{"formula": "ZrNi4", "sg": "Imma", "xc": "r²SCAN", "mean Bader charge (Zr) [e]": 1.63, "mean Bader charge (Ni) [e]": -0.41}
{"formula": "Ni2Si(P2O7)2", "sg": "C2/c", "xc": "r2SCAN+U", "mean Bader basin volume (Ni) [Å³]": 9.1, "mean Bader basin volume (Si) [Å³]": 2.6, "mean Bader basin volume (P) [Å³]": 2.8, "mean Bader basin volume (O) [Å³]": 15.2}